Calculated properties

cation–anion co-doped tetragonal HfO2 (P42/nmc) with Gd on 12.5% of cation sites and F on 6.25% of anion sites, zero pressure, one Hf28Gd4O60F4 SQS | r2SCAN+rVV10 (remark: the tetragonal cell is distorted, and is tetragonal only on average) | mean Bader charge of Gd: 2.23 e | mean Bader charge of Hf: 2.74 e | mean Bader charge of O: -1.37 e | mean Bader charge of F: -0.82 e